Formula; Case; Theory; Remark; Result
two-atom system of uncharged Ir and Bi in free space; state: lowest found, energy reference: free atoms; scalar-relativistic Hartree-Fock; not checked against measurements; "interatomic potential at 0.45 Å 8295.9 eV; interatomic potential at 0.5 Å 5770.1 eV; interatomic potential at 0.6 Å 3035.8 eV; interatomic potential at 0.7 Å 1718.2 eV; interatomic potential at 0.8 Å 1015.2 eV; interatomic potential at 0.9 Å 621.9 eV"
two-atom system of uncharged Ti and I in free space; state: lowest found, energy reference: free atoms; scalar-relativistic ωB97M-V; not checked against measurements; "interatomic potential at 0.6 Å 1075.5 eV; interatomic potential at 0.7 Å 635.4 eV; interatomic potential at 0.8 Å 403.0 eV; interatomic potential at 0.9 Å 268.1 eV; interatomic potential at 1 Å 181.4 eV; interatomic potential at 1.1 Å 121.7 eV"
homonuclear pair of neutral selenium atoms in isolation; state: lowest found, energy reference: free atoms; scalar-relativistic Hartree-Fock; not checked against measurements; "interatomic potential at 0.25 Å 11686.9 eV; interatomic potential at 0.3 Å 7533.0 eV; interatomic potential at 0.35 Å 5032.7 eV; interatomic potential at 0.4 Å 3528.8 eV; interatomic potential at 0.45 Å 2517.3 eV; interatomic potential at 0.5 Å 1837.2 eV"
two-atom system of uncharged Y and Xe in free space; state: lowest found, energy reference: free atoms; scalar-relativistic r²SCAN; not checked against measurements; "interatomic potential at 0.35 Å 8241.7 eV; interatomic potential at 0.4 Å 5651.3 eV; interatomic potential at 0.45 Å 4045.8 eV; interatomic potential at 0.5 Å 3008.6 eV; interatomic potential at 0.6 Å 1749.7 eV; interatomic potential at 0.7 Å 1034.2 eV"
an isolated pair of neutral Cu and W atoms; lowest electronic state found, relative to the separate atoms; scalar-relativistic CCSD(T); "not checked against measurements; lacks spin-orbit coupling, which matters here; less sure, as one determinant describes the pair poorly"; "interatomic potential at 1 Å 145.6 eV; interatomic potential at 1.8 Å 1.810 eV"
two-atom system of uncharged Ca and Pb in free space; state: lowest found, energy reference: free atoms; scalar-relativistic ωB97M-V; not checked against measurements; "interatomic potential at 0.3 Å 9348.3 eV; interatomic potential at 0.35 Å 6293.7 eV; interatomic potential at 0.4 Å 4345.9 eV; interatomic potential at 0.45 Å 3082.7 eV; interatomic potential at 0.5 Å 2252.9 eV; interatomic potential at 0.6 Å 1283.3 eV"
two-atom system of uncharged Ca and Fe in free space; state: lowest found, energy reference: free atoms; scalar-relativistic LDA; not checked against measurements; "interatomic potential at 0.5 Å 983.5 eV; interatomic potential at 0.6 Å 524.0 eV; interatomic potential at 0.7 Å 280.5 eV; interatomic potential at 0.8 Å 157.6 eV; interatomic potential at 0.9 Å 92.16 eV; interatomic potential at 1 Å 54.99 eV"
an isolated pair of neutral P and Hf atoms; lowest electronic state found, relative to the separate atoms; scalar-relativistic ωB97M-V; not checked against measurements; "interatomic potential at 0.6 Å 827.3 eV; interatomic potential at 0.7 Å 486.3 eV; interatomic potential at 0.8 Å 302.0 eV"
an isolated pair of neutral Fe and Pb atoms; lowest electronic state found, relative to the separate atoms; scalar-relativistic ωB97M-V; not checked against measurements; "interatomic potential at 0.35 Å 7642.0 eV; interatomic potential at 0.4 Å 5217.0 eV; interatomic potential at 0.45 Å 3689.7 eV; interatomic potential at 0.5 Å 2672.3 eV; interatomic potential at 0.6 Å 1436.8 eV; interatomic potential at 0.7 Å 803.5 eV"
two-atom system of uncharged O and Ge in free space; state: lowest found, energy reference: free atoms; scalar-relativistic MP2; not checked against measurements; "interatomic potential at 1 Å 30.28 eV; interatomic potential at 1.1 Å 13.28 eV; interatomic potential at 1.2 Å 3.254 eV; interatomic potential at 1.3 Å -2.430 eV; interatomic potential at 1.4 Å -5.463 eV"
two-atom system of uncharged As and Rh in free space; state: lowest found, energy reference: free atoms; scalar-relativistic MP2; not checked against measurements; "interatomic potential at 0.45 Å 3114.7 eV; interatomic potential at 0.5 Å 2219.8 eV; interatomic potential at 0.6 Å 1178.8 eV; interatomic potential at 0.7 Å 682.5 eV; interatomic potential at 0.8 Å 418.5 eV; interatomic potential at 0.9 Å 262.5 eV"
two-atom system of uncharged C and Cd in free space; state: lowest found, energy reference: free atoms; scalar-relativistic Hartree-Fock; not checked against measurements; "interatomic potential at 0.45 Å 824.4 eV; interatomic potential at 0.5 Å 619.0 eV; interatomic potential at 0.6 Å 348.4 eV; interatomic potential at 0.7 Å 198.9 eV; interatomic potential at 0.8 Å 118.1 eV; interatomic potential at 0.9 Å 73.34 eV"
homonuclear pair of neutral scandium atoms in isolation; state: lowest found, energy reference: free atoms; scalar-relativistic Hartree-Fock; not checked against measurements; "interatomic potential at 0.2 Å 8492.3 eV; interatomic potential at 0.25 Å 5386.8 eV; interatomic potential at 0.3 Å 3539.8 eV; interatomic potential at 0.35 Å 2419.3 eV; interatomic potential at 0.4 Å 1697.6 eV; interatomic potential at 0.45 Å 1226.0 eV"
two-atom system of uncharged Li and Fe in free space; state: lowest found, energy reference: free atoms; scalar-relativistic MP2; not checked against measurements; "interatomic potential at 0.07 Å 9736.9 eV; interatomic potential at 0.1 Å 5731.9 eV; interatomic potential at 0.125 Å 4025.8 eV; interatomic potential at 0.15 Å 2967.7 eV; interatomic potential at 0.2 Å 1744.0 eV; interatomic potential at 0.25 Å 1085.2 eV"
two-atom system of uncharged Ni and Cs in free space; state: lowest found, energy reference: free atoms; scalar-relativistic ωB97M-V; not checked against measurements; "interatomic potential at 1.3 Å 37.54 eV; interatomic potential at 1.4 Å 23.49 eV; interatomic potential at 1.5 Å 14.46 eV; interatomic potential at 1.6 Å 8.664 eV; interatomic potential at 1.8 Å 2.737 eV; interatomic potential at 2 Å 0.628 eV"
two-atom system of uncharged Cu and Ru in free space; state: lowest found, energy reference: free atoms; scalar-relativistic r²SCAN; not checked against measurements; "interatomic potential at 0.3 Å 8116.7 eV; interatomic potential at 0.35 Å 5455.0 eV; interatomic potential at 0.4 Å 3775.1 eV; interatomic potential at 0.45 Å 2698.7 eV; interatomic potential at 0.5 Å 1983.2 eV; interatomic potential at 0.6 Å 1043.1 eV"
an isolated pair of neutral Li and Au atoms; lowest electronic state found, relative to the separate atoms; scalar-relativistic PBE0; not checked against measurements; "interatomic potential at 0.9 Å 51.06 eV; interatomic potential at 1 Å 32.17 eV; interatomic potential at 1.1 Å 20.18 eV; interatomic potential at 1.2 Å 12.47 eV; interatomic potential at 1.3 Å 7.417 eV; interatomic potential at 1.4 Å 4.041 eV"
two-atom system of uncharged He and V in free space; state: lowest found, energy reference: free atoms; scalar-relativistic LDA; not checked against measurements; "interatomic potential at 1.2 Å 4.063 eV; interatomic potential at 1.3 Å 2.245 eV; interatomic potential at 1.4 Å 1.164 eV; interatomic potential at 1.5 Å 0.548 eV; interatomic potential at 1.6 Å 0.216 eV; interatomic potential at 1.8 Å -0.015 eV"
two-atom system of uncharged Sb and Ir in free space; state: lowest found, energy reference: free atoms; scalar-relativistic LDA; "not checked against measurements; lacks spin-orbit coupling, which matters here"; "interatomic potential at 1.1 Å 195.1 eV; interatomic potential at 1.2 Å 124.7 eV; interatomic potential at 1.3 Å 79.50 eV; interatomic potential at 1.4 Å 49.13 eV; interatomic potential at 1.5 Å 28.89 eV; interatomic potential at 1.6 Å 15.73 eV"
two-atom system of uncharged H and Br in free space; state: lowest found, energy reference: free atoms; scalar-relativistic LDA; not checked against measurements; interatomic potential at 1.2 Å -3.639 eV
two-atom system of uncharged Si and Ta in free space; state: lowest found, energy reference: free atoms; scalar-relativistic MP2; "not checked against measurements; lacks spin-orbit coupling, which matters here"; "interatomic potential at 0.9 Å 185.1 eV; interatomic potential at 1 Å 117.6 eV; interatomic potential at 1.1 Å 74.10 eV; interatomic potential at 1.2 Å 46.83 eV; interatomic potential at 1.3 Å 29.76 eV; interatomic potential at 1.5 Å 11.33 eV"
two-atom system of uncharged Cr and Sr in free space; state: lowest found, energy reference: free atoms; scalar-relativistic PBE0; not checked against measurements; "interatomic potential at 1.2 Å 49.44 eV; interatomic potential at 1.3 Å 32.33 eV; interatomic potential at 1.4 Å 21.34 eV; interatomic potential at 1.5 Å 14.29 eV; interatomic potential at 1.6 Å 9.831 eV; interatomic potential at 1.8 Å 5.026 eV"
an isolated pair of neutral He and Ca atoms; lowest electronic state found, relative to the separate atoms; scalar-relativistic PBE0; not checked against measurements; "interatomic potential at 0.05 Å 8186.7 eV; interatomic potential at 0.07 Å 5228.1 eV; interatomic potential at 0.1 Å 3120.2 eV; interatomic potential at 0.125 Å 2209.3 eV; interatomic potential at 0.15 Å 1648.7 eV; interatomic potential at 0.2 Å 1018.6 eV"
homonuclear pair of neutral chromium atoms in isolation; state: lowest found, energy reference: free atoms; scalar-relativistic r²SCAN; not checked against measurements; interatomic potential at 1.8 Å -0.402 eV
two-atom system of uncharged Mn and Br in free space; state: lowest found, energy reference: free atoms; scalar-relativistic r²SCAN; not checked against measurements; "interatomic potential at 1.2 Å 45.06 eV; interatomic potential at 1.3 Å 28.15 eV; interatomic potential at 1.4 Å 17.16 eV; interatomic potential at 1.5 Å 9.914 eV; interatomic potential at 1.6 Å 5.114 eV; interatomic potential at 1.8 Å -0.076 eV"
two-atom system of uncharged He and Cr in free space; state: lowest found, energy reference: free atoms; scalar-relativistic LDA; not checked against measurements; "interatomic potential at 0.25 Å 739.4 eV; interatomic potential at 0.3 Å 491.0 eV; interatomic potential at 0.35 Å 335.4 eV; interatomic potential at 0.4 Å 235.5 eV; interatomic potential at 0.45 Å 169.7 eV; interatomic potential at 0.5 Å 125.4 eV"
two-atom system of uncharged Sr and Ir in free space; state: lowest found, energy reference: free atoms; scalar-relativistic LDA; not checked against measurements; "interatomic potential at 0.35 Å 9884.3 eV; interatomic potential at 0.4 Å 6799.2 eV; interatomic potential at 0.45 Å 4779.1 eV; interatomic potential at 0.5 Å 3383.8 eV; interatomic potential at 0.6 Å 1794.6 eV; interatomic potential at 0.7 Å 1030.7 eV"
two-atom system of uncharged Si and Zn in free space; state: lowest found, energy reference: free atoms; scalar-relativistic MP2; not checked against measurements; "interatomic potential at 0.2 Å 8020.4 eV; interatomic potential at 0.25 Å 5039.6 eV; interatomic potential at 0.3 Å 3294.9 eV; interatomic potential at 0.35 Å 2226.9 eV; interatomic potential at 0.4 Å 1546.9 eV; interatomic potential at 0.45 Å 1108.8 eV"
two-atom system of uncharged W and Tl in free space; state: lowest found, energy reference: free atoms; scalar-relativistic PBE0; "not checked against measurements; lacks spin-orbit coupling, which matters here"; "interatomic potential at 1.2 Å 140.7 eV; interatomic potential at 1.3 Å 93.34 eV; interatomic potential at 1.4 Å 62.49 eV; interatomic potential at 1.5 Å 41.60 eV; interatomic potential at 1.6 Å 27.61 eV; interatomic potential at 1.8 Å 11.93 eV"
two-atom system of uncharged Be and W in free space; state: lowest found, energy reference: free atoms; scalar-relativistic r²SCAN; not checked against measurements; "interatomic potential at 0.45 Å 649.0 eV; interatomic potential at 0.5 Å 473.5 eV; interatomic potential at 0.6 Å 267.0 eV"
two-atom system of uncharged Cl and Fe in free space; state: lowest found, energy reference: free atoms; scalar-relativistic Hartree-Fock; not checked against measurements; "interatomic potential at 1.1 Å 44.84 eV; interatomic potential at 1.2 Å 29.81 eV; interatomic potential at 1.3 Å 19.68 eV; interatomic potential at 1.4 Å 12.67 eV; interatomic potential at 1.5 Å 7.553 eV; interatomic potential at 1.6 Å 3.796 eV"
two-atom system of uncharged Ge and Cd in free space; state: lowest found, energy reference: free atoms; scalar-relativistic r²SCAN; not checked against measurements; interatomic potential at 2.4 Å -0.801 eV